Calculated properties

MACE-MPA-0 (machine-learned potential) run on orthorhombic Hf2N2Se in Immm finished: compression modulus = 104 GPa
optB88-vdW run on trigonal MoNbSSe3 in P3m1 finished: density of states within about 0.2 eV of the Fermi energy = 0.479 states/eV per atom
DFT-r2SCAN run on monoclinic Pb2RbCsSTe2 in Cm finished: a-axis lattice constant = 15.70 Å, b lattice parameter = 5.233 Å, c lattice constant = 8.563 Å, density = 5.041 g/cm3, mean NN distance = 3.061 Å, angle between the a and c axes of the conventional cell = 120.5 degrees
DFT-PBEsol run on trigonal MoTaN2 in P321 finished: average volume per atom = 10.9 Å³ per atom